{"formula": "Al2TaAsO8", "sg": "Cmmm", "xc": "HISS", "remark": "without LO-TO splitting", "maximum zone-center phonon frequency (no LO-TO splitting) [cm⁻¹]": 940}
{"formula": "BeCd4Se3Te2", "sg": "Imm2", "case": "at 3 GPa", "xc": "GGA-PBEsol", "remark": "without LO-TO splitting", "maximum zone-center phonon frequency (no LO-TO splitting) [cm⁻¹]": 454}
{"formula": "FeAu₂Sb", "sg": "I4/mmm, #139", "xc": "WC", "remark": "not the ground state", "average DOS within approximately ±0.2 eV of the Fermi level [states/eV per atom]": 1.063, "Fermi velocity averaged over the Fermi surface [10⁵ m/s]": 3.030, "spin polarization P close to the Fermi level [%]": -58.94, "largest on-site spin moment [μB]": 2.729}
{"formula": "Sn₂CGe", "sg": "P6₃mc, #186", "xc": "HSE06 hybrid DFT", "wavenumber of the lowest-lying optical phonon at the Brillouin zone centre (negative if imaginary) [cm⁻¹]": 40.60}
{"formula": "KBeP", "sg": "P-6m2", "xc": "HLE17", "electron effective mass [m_0]": 0.60}
{"formula": "Hf₂MgN", "sg": "Cmcm, #63", "xc": "PET-OMat-S (machine-learned potential)", "atomic volume [Å³/atom]": 16.9}
{"formula": "ordered Mg₀.₈Zn₀.₂S", "sg": "R3m, #160", "xc": "vdW-DF2", "heat of formation [eV per atom]": -1.61}
{"formula": "Zr₂CuAs₄", "sg": "P4̄m2, #115", "case": "-1.5% biaxial strain in the (001) plane", "xc": "OFR2", "average DOS within approximately ±0.2 eV of the Fermi level [states/eV per atom]": 0.226}
{"formula": "YAgSSe", "sg": "Cmm2, #35", "case": "+0.75% uniaxial strain along [010]", "xc": "r²SCAN+D3(BJ)-ATM", "remark": "doubtful", "ε∞ (isotropic average)": 7.532, "zero-frequency electronic refractive index (directional average)": 2.744}
{"formula": "Ti₃VC₂Si₂", "sg": "P3m1, #156", "xc": "GGA-PBEsol", "heat of formation [eV per atom]": -0.83}
{"formula": "CaZnO2", "sg": "R-3m", "xc": "rigid-ion Morse (force field)", "remark": "doubtful: it relaxed to a cell whose proportions differ from the given one's by over 8%", "wavenumber of the lowest-lying optical phonon at the Brillouin zone centre (negative if imaginary) [cm⁻¹]": -109.8}
{"formula": "CsNa₂YCl₆", "sg": "R3, #146", "xc": "r2SCAN meta-GGA", "calculated bandgap [eV]": 5.73}
{"formula": "ordered IrPTe₀.₇₅S₀.₂₅", "sg": "R3, #146", "xc": "GGA-PBEsol", "polycrystalline longitudinal elastic wave velocity vl [km/s]": 5.587, "S-wave velocity of the polycrystalline material [km/s]": 3.226, "Debye temperature ΘD from the average sound velocity [K]": 410.9}
{"formula": "Hg4MnSe2Te3", "sg": "Imm2", "xc": "GGA-PBEsol", "remark": "not the ground state", "average DOS within approximately ±0.2 eV of the Fermi level [states/eV per atom]": 0.065, "spin polarization P close to the Fermi level [%]": 57.62, "polycrystalline shear modulus in the Voigt-Reuss-Hill approximation [GPa]": 13.04, "Young's modulus E in the Hill approximation [GPa]": 35.74, "largest on-site spin moment [μB]": 4.263, "νH": 0.370}
{"formula": "Mg₂ScWS₆", "sg": "R3, #146", "xc": "GGA-PBEsol", "average DOS within approximately ±0.4 eV of the Fermi level [states/eV per atom]": 0.395, "polycrystalline shear modulus in the Voigt-Reuss-Hill approximation [GPa]": 39.34, "Young's modulus E in the Hill approximation [GPa]": 102.3, "C11 [GPa]": 134.2, "C12 [GPa]": 57.75, "C13 [GPa]": 64.37}
{"formula": "Zr₅Ni₃", "sg": "P4/mmm, #123", "xc": "GGA-PBEsol", "C33 [GPa]": 170.6, "C44 [GPa]": 48.60, "νH": 0.359, "polycrystalline longitudinal elastic wave velocity vl [km/s]": 4.944, "S-wave velocity of the polycrystalline material [km/s]": 2.320, "Debye temperature ΘD from the average sound velocity [K]": 299.6}